{"compound": "W4Se5Te3", "space_group": "P1", "system": "neutral antisite selenium on the tungsten sublattice (Se_W) (site 3 of 4), 24-atom host supercell, chemical potentials taken from the elemental phases", "method": "rVV10", "E_f [eV]": 2.87}
{"compound": "Ge3Si11", "space_group": "Cm", "system": "neutral germanium monovacancy (V_Ge) (site 1 of 3), germanium-rich, 56 atoms/cell", "method": "PBE", "remark": "doubtful: it includes the strain energy of another functional's geometry", "E_f [eV]": 2.89}
{"compound": "LaAlSi", "space_group": "I41md", "system": "neutral aluminum monovacancy (V_Al), 30-atom host supercell, chemical potentials taken from the elemental phases", "method": "PET-OMAD-S (machine-learned potential)", "E_f [eV]": 0.50}
{"compound": "CaCdSn", "space_group": "P31m", "system": "neutral tin monovacancy (V_Sn) (next to 6 Ca and 3 Cd), 27-atom host supercell, chemical potentials taken from the elemental phases", "method": "LAK", "remark": "doubtful: it includes the strain energy of another functional's geometry", "E_f [eV]": 1.01}